Calculated properties

compound  functional  remark  result
a single Al adatom on bare rutile TiO2(110)  r²SCAN+rVV10  the adatom is metastable, as it's lower once it enters or rearranges the surface; may depend on the cell and k-mesh; depends on the slab's thickness  distance to the closest O atom at the energetically most favorable site 1.80 Å; height h at the preferred adsorption site, above the top atom of the clean surface 0.71 Å; Bader partial charge at the energetically preferred site 1.79 e; adatom spin moment magnitude (Hirshfeld) at the preferred adsorption site 0.76 Bohr magnetons
single Al adatom on Si(100)-(2×1), with one OH and one H on each dimer, and every OH on the same side of the row  r²SCAN+rVV10  may depend on the cell and k-mesh  shortest adatom–O bond length at the saddle point of the hop with the lowest activation energy 2.06 Å; adatom z coordinate at the saddle point of the easiest hop, with the clean surface's topmost atom at z = 0 -1.77 Å; Bader charge at the saddle point of the lowest-barrier hop 0.90 e; adatom local spin magnetic moment, magnitude, by Hirshfeld analysis at the saddle of the minimum-barrier hop 0.00 Bohr magnetons